Calculated properties

1. HfNiAs (space group Pnma): r²SCAN density of states at the Fermi level with spin-orbit coupling 0.44 per eV per atom